Computed values

With r2SCAN+rVV10, we obtain for beta-Na2S2 [P63/mmc] a crystal density of 2.14 g/cm^3, an energy relative to the most stable decomposition products of -17 meV per atom and an energy of cohesion of 3.12 eV atom⁻¹. In experiments on Na2S2 (P63/mmc), the density is 2.05 g/cm³ (β, Li2O2 type).
Calculations on Sr3CaTi4O12 [No. 6] with r2SCAN yield a crystal density of 4.83 g/cm^3, an energy relative to the most stable decomposition products of 10 meV per atom and an energy of cohesion of 6.45 eV atom⁻¹.
Calculations on V5Al2C3 [No. 166] with r2SCAN yield a crystal density of 5.08 g/cm^3, an energy relative to the most stable decomposition products of 3 meV per atom, an energy of cohesion of 5.94 eV atom⁻¹ and an electronic DOS g(EF) of 0.50 per eV per atom.
Calculations on CaH4P2O8 [No. 2] with r2SCAN yield a crystal density of 2.59 g/cm^3, an energy relative to the most stable decomposition products of -1 meV per atom and an energy of cohesion of 4.81 eV atom⁻¹. As measured, it has a density of 2.58 g/cm³ (triclinic).
Calculations on MoBrCl3 [No. 12] with r2SCAN+D4 yield a crystal density of 3.79 g/cm^3 and an energy relative to the most stable decomposition products of 18 meV per atom.
Calculations on V2CrCo3Ga2 [Pn-3m] with r2SCAN yield a crystal density of 8.19 g/cm^3, an energy relative to the most stable decomposition products of 25 meV per atom, an energy of cohesion of 4.34 eV atom⁻¹ and an electronic DOS g(EF) of 0.31 per eV per atom.
Calculations on RhCu7 [No. 225] with r2SCAN yield a crystal density of 9.62 g/cm^3, an energy relative to the most stable decomposition products of 2 meV per atom, an energy of cohesion of 4.09 eV atom⁻¹ and an electronic DOS g(EF) of 0.46 per eV per atom.
With r2SCAN, we obtain for ZrTiB4 [No. 191] a crystal density of 5.37 g/cm^3, an energy relative to the most stable decomposition products of 19 meV per atom, an energy of cohesion of 6.93 eV atom⁻¹ and an electronic DOS g(EF) of 0.11 per eV per atom.
Calculations on Sc2TeS [No. 160] with r2SCAN yield a crystal density of 4.89 g/cm^3, an energy relative to the most stable decomposition products of 41 meV per atom and an electronic DOS g(EF) of 0.12 per eV per atom.
Calculations on Sc2PtSn [No. 11] with r2SCAN+rVV10 yield a crystal density of 8.14 g/cm^3, an energy relative to the most stable decomposition products of -17 meV per atom, an energy of cohesion of 5.53 eV atom⁻¹ and an electronic DOS g(EF) of 0.20 per eV per atom.
With r2SCAN, we obtain for AuCu3-type ScIn3 [No. 221] a crystal density of 7.14 g/cm^3, an energy of cohesion of 3.20 eV atom⁻¹ and an electronic DOS g(EF) of 0.518 per eV per atom.
With r2SCAN, we obtain for HfCr2 [No. 227] a crystal density of 9.96 g/cm^3, an energy relative to the most stable decomposition products of 85 meV per atom, an energy of cohesion of 4.36 eV atom⁻¹ and an electronic DOS g(EF) of 0.43 per eV per atom. When HfCr2 (C14, P63/mmc) is measured, the density is 10.2 g/cm³.
With r2SCAN+rVV10, we obtain for MgAl2O4 spinel [Fd-3m] a crystal density of 3.59 g/cm^3, an energy relative to the most stable decomposition products of -33 meV per atom and an energy of cohesion of 6.26 eV atom⁻¹. Measurements on it find a density of 3.6 g/cm³ and a cohesive energy of 6.101 eV per atom.
Calculations on niningerite (MgS) with r2SCAN yield a crystal density of 2.66 g/cm^3, an energy relative to the most stable decomposition products of -842 meV per atom and an energy of cohesion of 4.01 eV atom⁻¹. As measured, MgS (Fm-3m) has a density of 2.7 g/cm³ and a cohesive energy of 739 kJ/mol (heats of formation).
Calculations on zinc-blende CdS [F-43m] with r2SCAN+rVV10 yield a crystal density of 4.79 g/cm^3 and an energy of cohesion of 2.99 eV atom⁻¹. Experimentally, it has a density of 4.82 g/cm³ (cubic). Experimentally, CdS (P63mc) has a cohesive energy of 538 kJ/mol (heats of formation).
With r2SCAN, we obtain for SrCuTeF [No. 11] (spin-paired calculation) a crystal density of 5.97 g/cm^3 and an energy of cohesion of 4.33 eV atom⁻¹.
Calculations on Bi5Cu2O12 [C2/m] with r2SCAN yield a crystal density of 8.91 g/cm^3, an energy relative to the most stable decomposition products of 84 meV per atom, an energy of cohesion of 3.76 eV atom⁻¹ and an electronic DOS g(EF) of 0.22 per eV per atom.
With r2SCAN+rVV10, we obtain for BaSrSiSe4 [No. 11] a crystal density of 4.69 g/cm^3, an energy relative to the most stable decomposition products of 29 meV per atom and an energy of cohesion of 4.48 eV atom⁻¹.
Calculations on MgPt2Si2 [C2/m] with r2SCAN yield a crystal density of 9.49 g/cm^3, an energy relative to the most stable decomposition products of 43 meV per atom, an energy of cohesion of 5.21 eV atom⁻¹ and an electronic DOS g(EF) of 0.26 per eV per atom.
With r2SCAN, we obtain for Sc4Te5Se [C2/m] a crystal density of 5.12 g/cm^3, an energy relative to the most stable decomposition products of 92 meV per atom, an energy of cohesion of 4.44 eV atom⁻¹ and an electronic DOS g(EF) of 0.16 per eV per atom.
Calculations on Co8Zn [No. 139] with r2SCAN yield a crystal density of 8.96 g/cm^3, an energy relative to the most stable decomposition products of 32 meV per atom, an energy of cohesion of 4.35 eV atom⁻¹ and an electronic DOS g(EF) of 0.60 per eV per atom.
Calculations on Zr2Co21B6 [Fm-3m] with r2SCAN yield a crystal density of 8.42 g/cm^3, an energy relative to the most stable decomposition products of 55 meV per atom, an energy of cohesion of 5.30 eV atom⁻¹ and an electronic DOS g(EF) of 0.97 per eV per atom.
Calculations on La11V4O26 [P-1] with r2SCAN yield a crystal density of 5.43 g/cm^3, an energy relative to the most stable decomposition products of -6 meV per atom, an energy of cohesion of 6.77 eV atom⁻¹ and an electronic DOS g(EF) of 0.22 per eV per atom.
With r2SCAN, we obtain for Ba2HBr2F [No. 129] a crystal density of 4.93 g/cm^3, an energy relative to the most stable decomposition products of 0 meV per atom and an energy of cohesion of 4.21 eV atom⁻¹.